Computed values

At the r²SCAN+D3(BJ) level, C8H6N2O2Se4 (P-1) shows a harmonic average of the effective mass of holes over crystal directions of 0.510 m₀.

According to vdW-DF3-opt1, Ni3Zn3Ga2 (Pmmm) has a N(E) within ~0.2 eV of EF of 0.446 states/eV per atom.

At the PBE0 level, Ga2Al4P3As3 (Cm, no. 8) shows a calculated Eg of 2.67 eV.

According to PET-OMat-S (machine-learned potential), CrIrPd6 (P4/mmm, no. 123) has a lowest zone-center optical phonon frequency (negative if imaginary) of 67.74 cm⁻¹.